Q: What does r2SCAN+rVV10 give for MoCl5 adsorbed on a full inhibitor layer of tris(dimethylamino)(methyl)silane (bound by SiMe(NMe2)3 → SiC5H15N2* + C2H6N*; 1.3 per nm²) on clean W(110) (lateral cell area: 1.48 nm²) (remark: the inhibitors move aside, over an unknown barrier)?
A: The shortest distance from the molecule's Cl to the surface's W is 2.45 Å, the shortest distance from the molecule's Mo to the surface's W is 2.59 Å, the height of the precursor's Mo above the undisturbed layer's top heavy atom is -1.7 Å and the net Bader charge of the adsorbed molecule is -2.07 e.